DFT results

- Mg2Pd3Si in R-3m: DFT-PBEsol (remark: without LO-TO splitting) highest-frequency Γ mode without LO–TO splitting 384 cm^-1
- Lu₂Tl₂SSe₃ in P3m1: PET-OMAD-S (machine-learned potential) (remark: without LO-TO splitting) highest-frequency Γ mode without LO–TO splitting 231 cm^-1
- cubic perovskite BaNbO₃: DFT-HSE06 (remark: without LO-TO splitting) highest-frequency Γ mode without LO–TO splitting 530 cm^-1
- NiSn in P6₃/mmc, +1.5% uniaxial strain along [0001], other dimensions held: HSEsol (remark: without LO-TO splitting) highest-frequency Γ mode without LO–TO splitting 258 cm^-1
- Al₄PAs₂Sb in P4̄m2: PET-OMat-S (machine-learned potential) (remark: without LO-TO splitting) highest-frequency Γ mode without LO–TO splitting 406 cm^-1
- AgAl3 in Pmmm: DFT-r2SCAN (remark: without LO-TO splitting) highest-frequency Γ mode without LO–TO splitting 307 cm^-1
- HfTaS₃Se in P3m1: rVV10 (remark: without LO-TO splitting) highest-frequency Γ mode without LO–TO splitting 336 cm^-1
- L10 AuCu in P4/mmm, -2% uniaxial strain along [100]: DFT-r2SCAN (remark: without LO-TO splitting) highest-frequency Γ mode without LO–TO splitting 194 cm^-1
- wolframite-type MgMoO4 in P2/c: DFT-r2SCAN (remark: without LO-TO splitting) highest-frequency Γ mode without LO–TO splitting 903 cm^-1
- BaMgPd₂Zn₂ in P3̄m1: DFT-r2SCAN (remark: without LO-TO splitting) highest-frequency Γ mode without LO–TO splitting 237 cm^-1
- HfTa₂CN₂ in Immm: PET-OMat-S (machine-learned potential) (remark: without LO-TO splitting) highest-frequency Γ mode without LO–TO splitting 711 cm^-1
- SbTe in I4/mmm: DFT-PBEsol (remark: without LO-TO splitting) highest-frequency Γ mode without LO–TO splitting 135 cm^-1
- KNa2P in Pmmn, +0.75% biaxial strain in the (001) plane: DFT-HSE06 (remark: without LO-TO splitting) highest-frequency Γ mode without LO–TO splitting 232 cm^-1
- Sn₂TaNbO₇ in Cm, +3% uniaxial strain along [001], other dimensions held: DFT-PBEsol (remark: without LO-TO splitting) highest-frequency Γ mode without LO–TO splitting 810 cm^-1
- Pt₃Ni₂Au in P4/mmm, at 5 GPa: DFT-PBEsol (remark: without LO-TO splitting) highest-frequency Γ mode without LO–TO splitting 260 cm^-1
- CuZn3Te4 in P-43m, -2% biaxial strain in the (110) plane: MACE-MPA-0 (machine-learned potential) (remark: without LO-TO splitting) highest-frequency Γ mode without LO–TO splitting 174 cm^-1